DFT results

With r2SCAN+U and HSE06, we obtain for LaZnFeSnO6 (#7) (remark: signs depend on the cell's orientation) an e11 coefficient of -0.29 C m⁻², an e12 coefficient of 1.56 C m⁻², an e13 coefficient of 0.05 C m⁻², an e15 coefficient of -0.18 C m⁻², an e24 coefficient of 0.01 C m⁻² and an e26 coefficient of 0.64 C m⁻².
With PBEsol+U, we obtain for Ca2CuRh3O8 (calcium copper rhodium oxide) (#8) (remark: signs depend on the cell's orientation) an e31 coefficient of 0.35 C m⁻², an e32 coefficient of 0.08 C m⁻², an e33 coefficient of -0.24 C m⁻² and an e35 coefficient of 0.25 C m⁻².
Calculations on Al5O6(BO3) (#36) with r2SCAN meta-GGA (remark: signs depend on the cell's orientation) yield an e15 coefficient of 0.02 C m⁻², an e24 coefficient of 0.11 C m⁻², an e31 coefficient of -0.04 C m⁻², an e32 coefficient of 0.10 C m⁻² and an e33 coefficient of -0.13 C m⁻².
With r2SCAN+rVV10 and r2SCAN, we obtain for Ga2Te5 (digallium pentatelluride) (#36) (remark: signs depend on the cell's orientation) an e15 coefficient of 1.20 C m⁻², an e24 coefficient of 0.07 C m⁻², an e31 coefficient of 0.03 C m⁻², an e32 coefficient of 0.02 C m⁻² and an e33 coefficient of 0.14 C m⁻².
Calculations on HgBeTe2 (Cm) with r2SCAN+rVV10 and r2SCAN (remark: signs depend on the cell's orientation) yield an e31 coefficient of -0.02 C m⁻², an e32 coefficient of -0.13 C m⁻², an e33 coefficient of 0.08 C m⁻² and an e35 coefficient of -0.12 C m⁻².
Calculations on Li2CoSnS4 (lithium cobalt tin sulfide) (#7) with r2SCAN and PBEsol+U (remark: signs depend on the cell's orientation) yield an e31 coefficient of 0.05 C m⁻², an e32 coefficient of -0.06 C m⁻², an e33 coefficient of -0.01 C m⁻² and an e35 coefficient of 0.08 C m⁻².
Calculations on RbAu(IO3)4 (#5) with r2SCAN meta-GGA (remark: signs depend on the cell's orientation) yield an e14 coefficient of 0.17 C m⁻², an e16 coefficient of -0.30 C m⁻², an e21 coefficient of -0.34 C m⁻², an e22 coefficient of -0.28 C m⁻², an e23 coefficient of -0.46 C m⁻² and an e25 coefficient of -0.01 C m⁻².
With r2SCAN meta-GGA, we obtain for Ca4BiAsO (I4mm) (remark: signs depend on the cell's orientation) an e15 coefficient of -0.02 C m⁻², an e31 coefficient of -0.03 C m⁻² and an e33 coefficient of 0.69 C m⁻².
Calculations on NaBaIrH6 (sodium barium iridium hydride) (#216) with r2SCAN meta-GGA (remark: signs depend on the cell's orientation) yield an e14 coefficient of -0.50 C m⁻².
With r2SCAN+rVV10 and r2SCAN, we obtain for C6H6CaCl2N2O (#7) (remark: signs depend on the cell's orientation) an e31 coefficient of 0.02 C m⁻², an e32 coefficient of 0.11 C m⁻², an e33 coefficient of 0.05 C m⁻² and an e35 coefficient of -0.02 C m⁻².
With r2SCAN meta-GGA, we obtain for Bi3TiSbO9 (#4) (remark: signs depend on the cell's orientation) an e34 coefficient of -0.42 C m⁻² and an e36 coefficient of 0.18 C m⁻².
Calculations on Ag2CdSiTe2Se2 (#42) with r2SCAN+rVV10 and r2SCAN (remark: signs depend on the cell's orientation) yield an e15 coefficient of -0.17 C m⁻², an e24 coefficient of 0.12 C m⁻², an e31 coefficient of -0.16 C m⁻², an e32 coefficient of 0.12 C m⁻² and an e33 coefficient of -0.01 C m⁻².
Calculations on NaVO2F2 (P21) with r2SCAN meta-GGA (remark: signs depend on the cell's orientation) yield an e14 coefficient of 0.00 C m⁻², an e16 coefficient of 0.00 C m⁻², an e21 coefficient of -0.05 C m⁻², an e22 coefficient of 2.97 C m⁻², an e23 coefficient of 0.37 C m⁻² and an e25 coefficient of 0.05 C m⁻².
With r2SCAN+rVV10 and r2SCAN, we obtain for La3PSe6 (Cmc21) (remark: signs depend on the cell's orientation) an e15 coefficient of -0.03 C m⁻², an e24 coefficient of 0.01 C m⁻², an e31 coefficient of -0.01 C m⁻², an e32 coefficient of -0.08 C m⁻² and an e33 coefficient of 0.27 C m⁻².
Calculations on CaAg2SiS4 (#23) with r2SCAN meta-GGA (remark: signs depend on the cell's orientation) yield an e14 coefficient of 0.61 C m⁻², an e25 coefficient of 0.31 C m⁻² and an e36 coefficient of 0.63 C m⁻².
Calculations on CdBeSe2 (Pmn21) with r2SCAN meta-GGA (remark: signs depend on the cell's orientation) yield an e15 coefficient of 0.01 C m⁻², an e24 coefficient of 0.13 C m⁻², an e31 coefficient of -0.04 C m⁻², an e32 coefficient of -0.02 C m⁻² and an e33 coefficient of -0.11 C m⁻².
With r2SCAN meta-GGA, we obtain for the Ho-Au-Sn compound HoAuSn (#216) (remark: signs depend on the cell's orientation) an e14 coefficient of 0.39 C m⁻².
Calculations on ordered Mg0.5Cd0.5Se (#8) with r2SCAN+rVV10 and r2SCAN (remark: signs depend on the cell's orientation) yield an e31 coefficient of -0.10 C m⁻², an e32 coefficient of 0.23 C m⁻², an e33 coefficient of -0.13 C m⁻² and an e35 coefficient of 0.15 C m⁻².
With r2SCAN meta-GGA, we obtain for huntite CaMg3(CO3)4 (remark: signs depend on the cell's orientation) an e11 coefficient of 0.41 C m⁻² and an e14 coefficient of -0.16 C m⁻².
Calculations on HgAsP (#156) with r2SCAN+rVV10 and r2SCAN (remark: signs depend on the cell's orientation) yield an e15 coefficient of 0.05 C m⁻², an e22 coefficient of -0.05 C m⁻², an e31 coefficient of -0.05 C m⁻² and an e33 coefficient of 0.13 C m⁻².
With r2SCAN meta-GGA, we obtain for Ag2HgGeS4 (#7) (remark: signs depend on the cell's orientation) an e11 coefficient of -0.49 C m⁻², an e12 coefficient of 0.36 C m⁻², an e13 coefficient of 0.34 C m⁻², an e15 coefficient of 0.06 C m⁻², an e24 coefficient of -0.07 C m⁻² and an e26 coefficient of 0.26 C m⁻².
Calculations on BaAu2GeSe2S2 (#5) with r2SCAN+rVV10 and r2SCAN (remark: signs depend on the cell's orientation) yield an e34 coefficient of -0.19 C m⁻² and an e36 coefficient of 0.05 C m⁻².
Calculations on La2CuSbS5 (#46) with r2SCAN meta-GGA (remark: signs depend on the cell's orientation) yield an e15 coefficient of 1.14 C m⁻², an e24 coefficient of 0.85 C m⁻², an e31 coefficient of 0.20 C m⁻², an e32 coefficient of 0.68 C m⁻² and an e33 coefficient of 1.68 C m⁻².
With r2SCAN meta-GGA, we obtain for Na3VOS3 (Cmc21) (remark: signs depend on the cell's orientation) an e15 coefficient of 0.07 C m⁻², an e24 coefficient of 0.13 C m⁻², an e31 coefficient of 0.11 C m⁻², an e32 coefficient of 0.09 C m⁻² and an e33 coefficient of -0.22 C m⁻².